With DFT (PBE), we obtain for Zr3TiN4 (R-3m) (+3.6% shear strain between [1-100] and [0001]) a DOS near EF (about ±0.2 eV) of 0.359 states/eV per atom, a ΔE vs. the undeformed cell of 8.329 meV per atom and a stress in shear of 6.378 GPa. With SevenNet-0 (machine-learned potential), we obtain for the hafnium vanadium oxide HfVO4 (Pc, No. 7) (remark: without LO-TO splitting) a maximum zone-center phonon frequency (no LO-TO splitting) of 725 cm-1.